First-principles data

1. α-cristobalite SiO2(101) with 4.9 single silanols per nm², band of the bend of CH bonded to two C and Ru (the lower in wavenumber of 2 such; one mode per cell) at the reacting site after the step O-H* + Ru(EtCp)(dmpd) → O-Ru(dmpd)* + EtCpH (dmpd = 2,4-dimethylpentadienyl), 1.6 nm² cell: DFT (PBEsol) (remark: such values missed their lab check in r2SCAN+rVV10; the product may have lower forms) harmonic normal-mode frequency 898 cm^-1